{"formula": "clean In2O3(111), bixbyite (D5_3) structure", "case": "reaction In* + NbCl5(g) → [1 Nb in In's place, with 2 Cl adsorbed]* + InCl3(g) at a top In atom (originally bonded to 5 O), 1.78 nm² surface cell", "xc": "RPBE//r²SCAN+rVV10", "remark": "not checked against measurements", "reaction energy of the conversion [eV]": -3.29}
{"formula": "Si(100)-(2×1), with one H on each dimer atom", "case": "etch step (*Si)2(*SiH)CF + HF(g) → (*Si)2CHF + *SiHF (HF breaking the C-Si dimer bond; C in place of the reacting Si atom), 1.18 nm² cell", "xc": "r²SCAN+rVV10", "length of the new C-H bond in the product [Å]": 1.10, "length of the new Si-F bond in the product [Å]": 1.62}
{"formula": "non-crystalline In-Zn oxide of metal composition In:Zn = 2:1", "case": "Zn atom (bonded to 4 O at 1.97 to 2.07 Å), pristine, quenched model 2", "xc": "r2SCAN", "remark": "such values missed their lab check; a learned potential made the glass", "quadrupole coupling C_Q of ⁶⁷Zn [MHz]": -17.6, "field-gradient asymmetry η": 0.12}
{"formula": "tungsten impurity at the CSL Σ5 (310)[001] symmetric tilt boundary in fcc rhodium", "case": "0.91 nm² per solute atom", "xc": "r2SCAN", "remark": "only its sign was checked against measurements", "Rice-Wang change in the work of separation per solute atom (negative if embrittling) (solute at its most stable site on either fracture surface) [eV]": -0.14, "change in the work of separation per area (solute at its most stable site on either fracture surface) [J/m²]": -0.02}
{"formula": "polar Pca2₁ phase of ZrO2 with 6.25 cat.% Ce", "case": "(001)-oriented film, ε = 0% (biaxial), one Zr30Ce2O64 special quasirandom structure, monodomain, x1 along the long cell axis, x3 along P referenced to fluorite", "xc": "LDA", "remark": "not checked against measurements", "piezoelectric constant d33,f of a clamped film (along its normal) [pm/V]": -5.16}
{"formula": "a free-standing (10-10) film of 3 cation layers cut from wurtzite (P63mc) ZnO", "case": "bare", "xc": "one-shot HSE06 on r²SCAN+rVV10 orbitals and geometries", "remark": "this method missed its lab check; the k-mesh can miss a band edge", "ionisation energy (from the bulk band edge, mean of both faces) [eV]": 7.45}
{"formula": "amorphous Ga-Zn oxide (Ga:Zn = 1:5)", "case": "O atom (bonded to 4 Zn; 2.99 Å from the defect) at an O vacancy (charge 0; the missing O was bonded to 4 Zn; nearest metals Zn at 1.6 Å, Zn at 1.7 Å, Zn at 1.7 Å, Zn at 1.9 Å and Zn at 3.7 Å)", "xc": "HSE06 on r²SCAN geometries", "remark": "such values missed their lab check; a learned potential made the glass", "quadrupole coupling C_Q of ¹⁷O [MHz]": -2.31}
{"formula": "gaseous Mo(CO)5(NMe3)", "xc": "PBE0-D3(BJ)", "dipole moment [D]": 6.16, "HOMO energy [eV]": -6.30, "calculated HOMO-LUMO gap [eV]": 4.49, "zero-point energy [kJ/mol]": 434.4, "standard entropy at 298 K [J/(mol K)]": 571, "harmonic wavenumber of the strongest infrared band [cm-1]": 2049}
{"formula": "H-transfer step from adsorbed CH2CHC to the Ru(10-15) surface, CH2CHC* → CHCHC* + H*", "xc": "harmonic transition-state theory on r²SCAN+rVV10//rev-vdW-DF2", "remark": "the same calculation in rev-vdW-DF2 missed its lab check on barriers", "log10 of the forward rate constant in s⁻¹ (200 °C)": 10.4, "log10 of the forward rate constant in s⁻¹ (300 °C)": 10.9, "log10 of the forward rate constant in s⁻¹ (400 °C)": 11.2, "log10 of the backward rate constant in s⁻¹ (300 °C, per site at unit coverages)": 7.2}
{"formula": "isolated neutral Ar–Ta diatomic system", "case": "spin-polarized (unrestricted), lowest state found", "xc": "scalar-relativistic r²SCAN", "expectation value of S² (0.7 Å apart)": 3.76, "expectation value of S² (0.8 Å apart)": 3.76, "expectation value of S² (0.9 Å apart)": 0.76, "expectation value of S² (1 Å apart)": 0.75, "expectation value of S² (1.1 Å apart)": 0.75, "expectation value of S² (1.2 Å apart)": 0.75}
{"formula": "bare a-Al2O3", "case": "reaction SiMe3(NMe2) → SiC4H12N* + CH3* (SiMe3(NMe2) = (dimethylamino)trimethylsilane), 10 Pa gas pressure, 1.11 nm² cell", "xc": "transition-state theory on ωB97M-V//r²SCAN+rVV10", "remark": "r2SCAN+rVV10 missed its lab check on sticking probabilities; one patch of a glass that a learned potential made; with estimated vibrations", "Arrhenius activation energy of the reaction from the adsorbed state (250 °C) [eV]": 0.95, "log10 of the rate constant of the reaction from the adsorbed state in s⁻¹ (250 °C)": 2.9, "log10 of the reverse rate constant in s⁻¹ (250 °C)": -4.9, "log10 of the reaction probability per collision (250 °C)": 0.0}
{"formula": "one Cu atom on free-standing monolayer h-BN with a four-atom hole (one N and its three neighbours)", "xc": "HSE06+rVV10 on r²SCAN+rVV10 geometries", "remark": "the same calculation in r2SCAN+rVV10 missed its lab check", "binding energy (at its deepest site, against the free atom, positive if bound) [eV]": 5.03, "energy relative to an adatom on the pristine sheet (at its deepest site) [eV]": -4.77}
{"formula": "Sc-doped polar orthorhombic Hf0.5Zr0.5O2 (Pca2₁) with Sc on 6.25% of cation sites and charge-compensating vacancies on 1.56% of O sites", "case": "(001) film, biaxial strain ε = 0%, one quasi-random cation arrangement in a Hf15Zr15Sc2O63 cell", "xc": "r²SCAN+rVV10", "mean Bader charge of Sc [e]": 2.12, "mean Bader charge of Hf [e]": 2.73, "mean Bader charge of Zr [e]": 2.69, "mean Bader charge of O [e]": -1.36}
{"formula": "gaseous HfCp(NH2)⁺", "case": "doublet, cation of: amido(cyclopentadienyl)hafnium", "xc": "ωB97X-D3(BJ)", "shortest Hf-C distance (center to ligand) [Å]": 2.372, "longest Hf-C distance (center to ligand) [Å]": 2.510, "Hf-N distance [Å]": 1.992, "Cp-Hf-N angle [degrees]": 132}
{"formula": "monoclinic P21/c Hf0.5Zr0.5O2 doped with 18.8% Ti on the cation sites", "case": "fully relaxed Hf13Zr13Ti6O64 supercell, one special quasi-random structure", "xc": "r2SCAN", "remark": "not checked against measurements", "energy relative to the polar Pca21 phase [meV per formula unit]": -65.0}
{"formula": "amorphous In-Ga-Zn oxide (In:Ga:Zn = 5:1:3)", "case": "O atom (bonded to 2 In and 1 Zn; 3.20 Å from the defect) at an O vacancy (charge +2; the missing O was bonded to 4 In; nearest metals In at 2.2 Å, In at 2.4 Å, In at 2.4 Å, In at 2.4 Å and Zn at 3.6 Å)", "xc": "r2SCAN", "remark": "such values missed their lab check; a learned potential made the glass", "quadrupole coupling C_Q of ¹⁷O [MHz]": 4.12, "field-gradient asymmetry η": 0.76}
{"formula": "the gas-phase abstraction TiF4 + SiCl3 → TiF3 + SiCl3F", "xc": "CCSD(T)//ωB97X-D3(BJ)", "remark": "the same calculation in ωB97M-V missed its lab check on activation energies; its basis overbinds saddles with such heavy atoms, so the barrier is probably too low", "activation enthalpy at 298 K (from separated reactants, doublet path) [kJ/mol]": 37.9}
{"formula": "gas-phase dissociation ZnEt(iPr) → Zn(iPr) + C2H5", "xc": "PBE0-D3(BJ)//ωB97X-D3(BJ)", "remark": "not checked against measurements", "bond dissociation energy at 0 K [eV]": 2.58}
{"formula": "OH/NH-covered β-Si3N4(0001), with 6.0 OH nm⁻² and 6.0 NH nm⁻²", "case": "reaction O-H* + Mo(NtBu)2(NMe2)2 → O-Mo(NtBu)(NHtBu)(NMe2)2* (Mo(NtBu)2(NMe2)2 = bis(tert-butylimido)bis(dimethylamido)molybdenum), 1.50 nm² supercell", "xc": "ωB97M-V//r²SCAN+rVV10", "remark": "r2SCAN+rVV10 missed its lab check on barriers; a lower path may exist; the slab has a lower form", "activation barrier (from the adsorbed state) [eV]": 0.69, "transition-state energy (relative to the separated reactants) [eV]": -0.42}
{"formula": "In-Ga-Zn oxide (amorphous, 1:3:2 metal atomic ratio)", "case": "Ga atom (neighbours O at 1.83, 1.85 and 1.91 Å; H at 1.62 Å; nearest metal Ga at 2.86 Å; 1.62 Å from the defect) at an O vacancy holding one H (charge 0; as H on metal; the missing O was bonded to 1 In and 3 Ga; nearest metals Ga at 1.7 Å, In at 2.2 Å, Ga at 2.3 Å, Ga at 2.4 Å and Ga at 3.0 Å)", "xc": "r2SCAN", "remark": "a learned potential made the glass; this form is never the stable one in HSE06", "net s spin on the atom (in its PAW sphere) [electrons]": 0.011, "net p spin on the atom (in its PAW sphere) [electrons]": 0.024, "net d spin on the atom (in its PAW sphere) [electrons]": 0.004}
{"formula": "gaseous RuOBr4", "case": "name: tetrabromooxoruthenium", "xc": "ωB97X-D3(BJ)", "zero-point energy [eV]": 0.211, "lowest harmonic wavenumber [cm-1]": 42, "highest harmonic wavenumber [cm-1]": 1139}
{"formula": "a single Ta adatom on Cu(111)", "xc": "transition-state theory on PBEsol with r²SCAN+rVV10's prefactor", "remark": "the same calculation in r2SCAN+rVV10 missed its lab check on barriers; only a scale, as the barrier is under 3 kT", "rate per path of hopping in the easiest direction (25 °C) [s⁻¹]": 2.4e+11, "rate per path of hopping in the easiest direction (100 °C) [s⁻¹]": 3.6e+11, "rate per path of hopping in the easiest direction (250 °C) [s⁻¹]": 5.6e+11, "rate per path of hopping in the easiest direction (400 °C) [s⁻¹]": 7.1e+11}
{"formula": "molybdenum monocarbide (MoC)", "sg": "P-6m2", "case": "interstitial Cu (Cu(i)) diffusion", "xc": "r2SCAN", "remark": "not checked against measurements", "migration barrier (within the (001) plane) [eV]": 2.85, "upper bound on the migration barrier (in all three dimensions) [eV]": 4.89, "solution energy at the highest saddle (against bulk Cu) [eV]": 8.68}
{"formula": "IrAl intermetallic", "sg": "Pm-3m", "case": "freestanding 0.64 nm (110) film, 3 layers of atoms, upper face decorated with ordered fluorine adatoms (7.9 nm⁻²), J ∥ [001], T = 300 K", "xc": "PBEsol + non-self-consistent spin-orbit coupling on rescaled r²SCAN geometries", "remark": "not checked against measurements", "ballistic conductance per width (Fermi level shifted by -0.2 eV) [G₀/nm]": 6.15, "ballistic conductance per width (Fermi level shifted by -0.1 eV) [G₀/nm]": 6.77, "ballistic conductance per width (Fermi level shifted by +0.1 eV) [G₀/nm]": 6.47, "ballistic conductance per width (Fermi level shifted by +0.2 eV) [G₀/nm]": 6.28}